Formula	Space group	Method	Result
NiAgCu2	P2/m	MS0	density of states within about 0.2 eV of the Fermi level 0.553 states/eV per atom; mean Fermi velocity 4.642 10⁵ m/s
Cd2Al	P-62m	optB88-vdW	volume 22.4 Å³/atom